With hybrid DFT (HSE06), we obtain for the O–N complex (O_N–N_B) in hexagonal BN (at the measured lattice, charge 0, spin 1/2, about Cs symmetry, nucleus: B with 3 N at 1.43 to 1.44 Å, 2.43 Å from the atom with the most spin, mean of 2 alike) (remark: in a test radical the isotropic part was over 25% off the all-electron value) a boron-11 hyperfine tensor eigenvalue closest to zero of 9.47 MHz, an intermediate-magnitude principal value of the ¹¹B hyperfine tensor of 10.5 MHz, a ¹¹B principal hyperfine component Azz (largest in magnitude) of 18.3 MHz and a core contribution to A_iso(¹¹B) of -1.74 MHz.